[r²SCAN] MnSiPO (Pmc21): magnetization M = 0.00 μB per atom
[r²SCAN] BaZrSiO5 (C2/c): effective hole mass along a direction tilted 2° from the normal to the b–c plane = 1.8 m₀, effective mass of holes at 2° to the c-axis = 2.6 m₀, hole eff. mass (b direction) = 9.8 m₀
[r²SCAN] KLiPdF5 (C2/c): m*_DOS (electrons) = 9.4 m₀, 300 K effective density of conduction-band states N_C = 7.2e+20 cm⁻³, energy offset of the next same-spin conduction band = 0.25 eV, hole mass = 0.63 m₀, hole density-of-states effective mass = 5.2 m₀, effective DOS N_v (T = 300 K) = 3e+20 cm⁻³
[r²SCAN] Ba2Ta5O9 (P4/mmm): electric field gradient (EFG) V_zz at barium nuclei = -0.40 ×10²¹ V/m², EFG asymmetry parameter η at the Ba site = 0.00, Ba NQCC (absolute value) = 2.27 MHz, highest nuclear quadrupole resonance frequency of barium = 1.13 MHz
[HSE] Bi3ScCr2O12 (C2/c): theoretical minimum direct energy gap = 3.02 eV, theoretical E_gap with SO coupling = 2.88 eV, theoretical spin-orbit-corrected direct band-gap energy = 2.98 eV
[r²SCAN] Gd5Sn3O (I4/mcm): O local moment = -0.05 μB
[r²SCAN] Ca2RhPtZn (Imm2): width of the energy range where the principal components of Re ε differ in sign = 0.00 eV, average interband contribution to Im(ε) in the 800–2500 nm range = 22
[r²SCAN] Hf4AgSi4 (C2/m): product of resistivity and electron mean free path along the least favourable axis = 25.3 ×10⁻¹⁶ Ω m²
[r²SCAN] Ba3AlGe3 (Imm2): mean Bader atomic volume of barium = 30.9 Å³, mean Bader atomic volume of aluminum = 17.4 Å³, mean Bader atomic volume of germanium = 35.9 Å³
[r²SCAN] Mn2FeAl3 (P4/mmm): shear modulus = 79.7 GPa, modulus of elasticity = 196 GPa, Poisson ratio (ν) = 0.23, theoretical density = 5.15 g cm⁻³, bulk modulus (K) = 119 GPa, elastic anisotropy (universal index) = 1.8
[r²SCAN] TaCo4Zn (F-43m): ε″ (interband, 3 eV) = 22, ε″ (interband, 5 eV) = 8.9
[r²SCAN] LaPtGe (Imm2): ε″ (interband, 3 eV) = 16, ε″ (interband, 5 eV) = 10
[r²SCAN+U] NiHfF6 (Fm-3m): distance to the convex hull = 19 meV per atom, theoretical density = 4.58 g cm⁻³, heat of formation with spin-orbit effects included = -3.402 eV/atom
[r²SCAN + spin-orbit coupling] C8H12CdCl2N6O6 (P-1): r2SCAN E_g w/ SOC = 3.17 eV
[r²SCAN] Li2ReF6 (P42/mnm): Re NQCC (absolute value) = 370 MHz, highest nuclear quadrupole resonance frequency of rhenium = 101 MHz
[r²SCAN+U+rVV10 shifted to the HSE06 gap] Tl2PbMnCl6 (P-1): direct absorption onset at α = 1 μm⁻¹ = 4.29 eV, theoretical energy difference ΔE (absorption onset minus band gap) = 0.20 eV, direct absorption onset at α = 10 μm⁻¹ = 4.75 eV, direct optical absorption coefficient α at λ = 589 nm = 0.00 per μm, ideal solar conversion efficiency of a 0.5 micron thick PV cell without phonon-assisted absorption = 0.0 %
[r²SCAN] Y3HfAl8 (P3m1): CIELAB lightness L* = 80, a* = 0.00, b* (CIELAB color) = 1, metric chroma C*_ab = 1
[r²SCAN] Ga2(TeO3)3·3H2O (R3c): m*_DOS (electrons) = 2.8 m₀, 300 K effective density of conduction-band states N_C = 1.2e+20 cm⁻³, energy difference between the first and second conduction bands = 0.15 eV, hole mass = 8.9 m₀, hole density-of-states effective mass = 18 m₀, effective DOS N_v (T = 300 K) = 1.9e+21 cm⁻³
[r²SCAN shifted to the HSE06 gap] Na2USiO6 (I41/acd): refractive index extrapolated to infinite wavelength = 1.75, high-frequency dielectric constant = 3.08, index of refraction n for 589 nm light = 1.79, optical birefringence (λ → ∞) = 0.039, birefringence at a wavelength of 589 nm = 0.036, ν_d = 32
[HSE] Y4Zr3O12 (P1): theoretical band gap E_g = 5.94 eV
[r²SCAN+U] MgMnP2O7 (P-1): hole effective mass along a direction 11° from [1−10] = 18 m₀, hole effective mass along a direction 10° from [110] = 22 m₀
[r²SCAN] ScPtGa4 (Cmcm): g(E_F) = 0.26 per eV per atom
[r²SCAN] Y6Ge2PSe3 (C2/m) (remark: metallic, and in good metals electrons carry most of the heat): K/G = 1.46, compressional wave velocity = 5.23 km/s, transverse sound velocity = 3.13 km/s, average elastic wave velocity v_m = 3.46 km/s, Debye temp. = 355 K, lower limit of lattice thermal conductivity = 0.76 W/(m K)
[r²SCAN+U] Tl2NiTiO6 (C2/m): antiferromagnetic ordering temperature = 14 K, magnetic transition temperature (MFA) = 16 K, paramagnetic Curie temperature θ_p = -16 K, magnon bandwidth = 4.4 meV, highest magnon speed = 2.8 km/s, minimum spin-wave velocity = 2.3 km/s